Simulation summary

Calculations on Ru(acac)2(CO) adsorbed on Al/Ru-terminated RuAl(110) (acac: acetylacetonate) with rev-vdW-DF2 yield a minimum Ru-Ru bond length between adsorbate and surface of 2.43 Å, a d_min(Ru–Al), adsorbate Ru to surface Al of 2.58 Å, a d_min(C–Ru), adsorbate C to surface Ru of 1.95 Å, a d_min(O–Al), adsorbate O to surface Al of 1.89 Å, a d_min(O–Ru), adsorbate O to surface Ru of 2.14 Å and a maximum C-C bond length within the adsorbate of 1.51 Å.